Crystal & Symmetry & Method & Calculated band gap [eV] \\
\hline
Zn3S2Se & P63mc & evGW0@r2SCAN & 3.2 \\